DFT results

PET-MAD-S 1.6 (machine-learned potential) predicts that Pd2SnP (Pnma, orthorhombic) has a lowest optical phonon frequency at Γ (imaginary shown as negative) of 41.97 cm-1.
HISS predicts that a neutral Nb antisite on the Ir site in Ta2NbIr (P4_2/mmc, tetragonal) (32-atom cell) has a DOS within ~0.4 eV of E_F of 0.411 states/eV per atom.